Q: What does LAK ΔSCF on r²SCAN geometries give for non-crystalline In-Ga oxide of metal composition In:Ga = 1:2 (defect-free, melt-quenched sample 7) (remark: such values missed their lab check; a learned potential made the glass)?
A: The mean O 1s − In 3d core-level binding energy difference minus that of crystalline In₂O₃ is 0.33 eV and the shift of the average ΔBE (O 1s − Ga 2p) from its value in crystalline β-Ga₂O₃ is -0.10 eV.